Compound  Space group  Functional  Remark  Result
AuRb$_2$Cs$_3$SbP  R3m, No. 160  PBEsol  -  volume 38.2 Å³/atom
Cs2YScSe4  P-3m1  PBEsol  without LO-TO splitting  maximum zone-center phonon frequency (no LO-TO splitting) 260 cm⁻¹
IrLaSbO$_6$  P312, No. 149  LAK  doubtful: it includes the strain energy of another functional's geometry  formation energy -2.13 eV per atom
PbSn$_4$SiN$_2$  P2/m, No. 10  WC  -  mean density of states in a window of roughly ±0.2 eV centred on E$_F$ 0.408 states/eV per atom